DFT results

r²SCAN+rVV10 gives fluorine-modified amorphous Al₂O₃ (bare starting surface, 2.7 substitutions/nm², each replacing one O with 2 F) (in-plane supercell area: 1.11 nm2) (remark: a rebuilt layer, which a real surface needn't reach; from a provisional projection; one patch of a glass that a learned potential made; the slab may be too thin) a mean F-Al ICOHP (added F bonded to 2 Al) of -4.73 eV and a mean F-Al bond order ICOBI (added F bonded to 2 Al) of 0.35.
r²SCAN+rVV10 predicts that AlN(10-10), with one NH2 on each top Al and one H on each top N, after adsorbing 1.1 HF per nm² (0.93 nm² cell) (remark: from a provisional projection) has a mean F-Al ICOHP (added F bonded to 1 Al) of -7.32 eV and a mean F-Al bond order ICOBI (added F bonded to 1 Al) of 0.57.